calcium nickel antimonide (CaNi5Sb3) (Cmcm, orthorhombic), 121Sb Mössbauer spectrum by r2SCAN meta-GGA -> mean isomer shift against InSb 2.28 mm/s
Ca2Zn6Al intermetallic (P-3m1, trigonal) by r2SCAN meta-GGA -> elastic constant (C11) 91.6 GPa, elastic constant (C12) 40.6 GPa, elastic constant (C13) 51.3 GPa, elastic constant (C33) 94.3 GPa, elastic constant (C44) 26.2 GPa, elastic constant (C14) 25.0 GPa